DFT results

Crystal & Functional & Remark & Result \\
\hline
crystalline V$_3$HfN$_4$/amorphous HfO$_2$, with 7 interfacial O atoms per nm² & r2SCAN with HSE06 band edges & a learned potential made the glass; doubtful & E$_F$ − E$_v$ at the interface 2.445 eV \\
crystalline Zr$_3$ScC$_4$/amorphous Al$_2$O$_3$ & r2SCAN with HSE06 band edges & a learned potential made the glass; doubtful & E$_F$ − E$_v$ at the interface 4.773 eV \\
amorphous Al$_2$Ti$_2$O$_7$/4H-SiC interface & r2SCAN with hybrid band edges & a learned potential made the glass & VBM of 4H-SiC relative to Al$_2$Ti$_2$O$_7$ 2.448 eV \\
largely disordered HfIr/amorphous HfO$_2$, with 2 interfacial O atoms per nm² & r2SCAN with HSE06 band edges & a learned potential made the glass; doubtful & E$_F$ − E$_v$ at the interface 4.112 eV \\
monolayer BiOI supported on Al(110) & r2SCAN+rVV10 with HSE06 band edges & this method failed a lab check: a barrier's change between two contacts, against spectra & E$_F$ − E$_v$ at the interface 2.62 eV \\
crystalline Pd$_3$Mo/amorphous HfO$_2$ & r2SCAN with HSE06 band edges & a learned potential made the glass; doubtful & E$_F$ − E$_v$ at the interface 3.393 eV \\
Tl$_3$Nb/amorphous SiO$_2$ & r2SCAN with HSE06 band edges & a learned potential made the glass; doubtful & E$_F$ − E$_v$ at the interface 5.497 eV \\
amorphous Ti$_{0.7}$Sn$_{0.3}$O$_2$/4H-SiC interface & r2SCAN with hybrid band edges & a learned potential made the glass & VBM of 4H-SiC relative to Ti$_{0.7}$Sn$_{0.3}$O$_2$ 1.852 eV \\
crystalline Mo$_3$WC$_4$/amorphous HfO$_2$ & r2SCAN with HSE06 band edges & a learned potential made the glass; doubtful & E$_F$ − E$_v$ at the interface 3.803 eV \\
amorphous Sn$_{0.8}$Al$_{0.2}$O$_{1.9}$/4H-SiC interface & r2SCAN with hybrid band edges & a learned potential made the glass & VBM of 4H-SiC relative to Sn$_{0.8}$Al$_{0.2}$O$_{1.9}$ 2.181 eV \\
crystalline W$_3$ZrN$_4$/amorphous HfO$_2$, with 2 interfacial O atoms per nm² & r2SCAN with HSE06 band edges & a learned potential made the glass; doubtful & E$_F$ − E$_v$ at the interface 2.836 eV \\
largely disordered Sc3Nb on amorphous Al2O3 with 2 O/nm² between them & r2SCAN with HSE06 band edges & a learned potential made the glass; doubtful & E$_F$ − E$_v$ at the interface 5.141 eV \\
crystalline ScTaN$_2$/amorphous Al$_2$O$_3$, with 7 interfacial O atoms per nm² & r2SCAN with HSE06 band edges & a learned potential made the glass; doubtful & E$_F$ − E$_v$ at the interface 3.352 eV \\
monolayer Bi2Se3 on ZrSiSe & r2SCAN+rVV10 with HSE06 band edges & this method failed a lab check: a barrier's change between two contacts, against spectra & E$_F$ − E$_v$ at the interface 1.349 eV \\
amorphous Dy$_{0.9}$Ta$_{0.1}$O$_{0.97}$N$_{0.42}$/GaN interface & r2SCAN with hybrid band edges & a learned potential made the glass; 4f levels left out & VBM of GaN relative to Dy$_{0.9}$Ta$_{0.1}$O$_{0.97}$N$_{0.42}$ -0.435 eV \\
crystalline Ta$_3$MoC$_4$/amorphous HfSiO$_4$ & r2SCAN with HSE06 band edges & a learned potential made the glass; doubtful & E$_F$ − E$_v$ at the interface 4.058 eV \\
amorphous Ti$_{0.9}$Sn$_{0.1}$O$_2$/GaN interface & r2SCAN with hybrid band edges & a learned potential made the glass & VBM of GaN relative to Ti$_{0.9}$Sn$_{0.1}$O$_2$ 1.023 eV \\
Ta$_3$W/amorphous SiO$_2$ & r2SCAN with HSE06 band edges & a learned potential made the glass; doubtful & E$_F$ − E$_v$ at the interface 5.087 eV \\
largely disordered TaY/amorphous Al$_2$O$_3$, with 7 interfacial O atoms per nm² & r2SCAN with HSE06 band edges & a learned potential made the glass; doubtful & E$_F$ − E$_v$ at the interface 5.275 eV \\
AlAu/amorphous HfO$_2$ & r2SCAN with HSE06 band edges & a learned potential made the glass; doubtful & E$_F$ − E$_v$ at the interface 4.284 eV \\
crystalline Cr/amorphous ZrO$_2$, with 2 interfacial O atoms per nm² & r2SCAN with HSE06 band edges & a learned potential made the glass; doubtful & E$_F$ − E$_v$ at the interface 3.849 eV \\
crystalline Re$_3$Zr/amorphous ZrO$_2$, with 4.5 interfacial O atoms per nm² & r2SCAN with HSE06 band edges & a learned potential made the glass; doubtful & E$_F$ − E$_v$ at the interface 3.902 eV \\
crystalline TiYC$_2$/amorphous ZrO$_2$, with 4.5 interfacial O atoms per nm² & r2SCAN with HSE06 band edges & a learned potential made the glass; doubtful & E$_F$ − E$_v$ at the interface 4.247 eV \\
crystalline MoTaN$_2$/amorphous Al$_2$O$_3$, with 7 interfacial O atoms per nm² & r2SCAN with HSE06 band edges & a learned potential made the glass; doubtful & E$_F$ − E$_v$ at the interface 2.697 eV \\
crystalline Hf$_3$TaC$_4$/amorphous ZrO$_2$, with 7 interfacial O atoms per nm² & r2SCAN with HSE06 band edges & a learned potential made the glass; doubtful & E$_F$ − E$_v$ at the interface 4.291 eV \\
crystalline Os/amorphous Al$_2$O$_3$, with 4.5 interfacial O atoms per nm² & r2SCAN with HSE06 band edges & a learned potential made the glass; doubtful & E$_F$ − E$_v$ at the interface 3.048 eV \\
amorphous Y$_{0.6}$Al$_{0.4}$O$_{1.5}$/4H-SiC interface & r2SCAN with hybrid band edges & a learned potential made the glass & VBM of 4H-SiC relative to Y$_{0.6}$Al$_{0.4}$O$_{1.5}$ 2.309 eV \\
crystalline VZrN$_2$/amorphous HfO$_2$ & r2SCAN with HSE06 band edges & a learned potential made the glass; doubtful & E$_F$ − E$_v$ at the interface 4.289 eV \\
crystalline MoTaN$_2$/amorphous ZrO$_2$, with 7 interfacial O atoms per nm² & r2SCAN with HSE06 band edges & a learned potential made the glass; doubtful & E$_F$ − E$_v$ at the interface 2.953 eV \\
crystalline MoYN$_2$/amorphous HfO$_2$, with 2 interfacial O atoms per nm² & r2SCAN with HSE06 band edges & a learned potential made the glass; doubtful & E$_F$ − E$_v$ at the interface 4.101 eV \\
amorphous La0.7Mg0.3O1.35 on 4H-SiC & r2SCAN with hybrid band edges & a learned potential made the glass & VBM of 4H-SiC relative to La$_{0.7}$Mg$_{0.3}$O$_{1.35}$ 2.252 eV \\
Ta3Nb on amorphous SiO2 & r2SCAN with HSE06 band edges & a learned potential made the glass; doubtful & E$_F$ − E$_v$ at the interface 5.215 eV \\